Formula, Space group, System, Theory, Remark, Calculated HOMO-LUMO gap [eV]
CaHfO₂F₂, R3m, "neutral Hf self-interstitial, supercell size: 24 atoms", PBE0@PBE, doubtful, 2.312